Formula, Symmetry, Method, Magnetic moment [μB/atom], measured
YFeCo3B, P6/mmm, r2SCAN, 0.0, saturation moment per atom = 0.717 μB